r2SCAN+U run on LaCu₃FeTc₃O₁₂ (R3̄, No. 148) finished: bulk modulus = 220 GPa
r2SCAN+rVV10 run on La₂BiS₅ (P2₁/c, No. 14) finished: net magnetic moment = 0.00 μB per atom
r2SCAN+rVV10 run on Ag2TaNbTe5 (P-1) finished: density = 8.13 g/cm³, energy above competing phases = 19 meV/atom, cohesive energy = 4.11 eV/atom, states at Fermi level = 0.18 per eV per atom
r2SCAN+rVV10 run on Bi₂SnO₄ (P2₁, No. 4) finished: density = 8.18 g/cm³, energy above competing phases = 169 meV/atom, cohesive energy = 4.18 eV/atom
r²SCAN run on Tb2FeNiC2 (P42/mcm) finished: formation energy = -0.41 eV per atom
r²SCAN run on LuMgFe8B2 (P6/mmm) finished: density = 7.32 g/cm³, energy above competing phases = 95 meV/atom, cohesive energy = 4.74 eV/atom, states at Fermi level = 0.45 per eV per atom
GGA-PBEsol run on Fe₂BNS₂ (Pma2, No. 28) finished: density = 3.86 g/cm³, states at Fermi level = 0.17 per eV per atom
r2SCAN+U run on MgVO₂ (Pmmn, No. 59) finished: formation energy = -2.59 eV per atom
r2SCAN+U run on SrFeVO₅ (C2/c, No. 15) finished: shear modulus = 32 GPa, Young's modulus = 86 GPa
vdW-DF3-opt2 run on TiNbSe₃ (P6₃22, No. 182) finished: largest atomic moment = 0.10 μB, magnetisation = 0.01 T, size of the spin polarisation at Fermi level = 50 %
r²SCAN run on FeGa2Sn (P-1) finished: formation energy = 0.03 eV per atom
r2SCAN+U run on NiVO₂ (R3̄m, No. 166) finished: formation energy = -1.65 eV per atom
r²SCAN run on Fe₂Be₁₇ (R3̄m, No. 166) finished: density = 2.84 g/cm³, energy above competing phases = 15 meV/atom, cohesive energy = 3.95 eV/atom, states at Fermi level = 0.23 per eV per atom
r²SCAN run on La₂NbO₄ (I4̄m2, No. 119) finished: net magnetic moment = 0.01 μB per atom
r2SCAN+U run on BaNiTiO4 (I4/mmm) finished: theoretical band gap = 0.67 eV
r2SCAN+rVV10 run on NiAu₄S₃ (P1, No. 1) finished: net magnetic moment = 0.00 μB per atom
r2SCAN+rVV10 run on InSbTe3 (P21/m) finished: formation energy = -0.26 eV per atom
r²SCAN run on AuBe (Cmcm, No. 63) finished: formation energy = -0.09 eV per atom
r2SCAN+rVV10 run on InGa₃Se₆ (P1, No. 1) finished: density = 5.16 g/cm³, energy above competing phases = 11 meV/atom, cohesive energy = 3.48 eV/atom
r²SCAN run on V5Ru2Pt3 (P4/mmm) finished: formation energy = -0.43 eV per atom
r2SCAN+rVV10 run on Pt₂SnVSe₆ (P3m1, No. 156) (remark: the magnetic order is undecided) finished: net magnetic moment = 0.14 μB per atom
r²SCAN run on BaTa₃Zn₅ (P3̄m1, No. 164) (remark: the magnetic order is undecided) finished: largest atomic moment = 0.12 μB, magnetisation = 0.00 T, size of the spin polarisation at Fermi level = 4 %
r2SCAN+U run on NbV₂O₆ (Cmcm, No. 63) finished: density = 3.83 g/cm³, energy above competing phases = 219 meV/atom
r²SCAN run on Y₄Co₁₉Ir (Imm2, No. 44) finished: formation energy = -0.10 eV per atom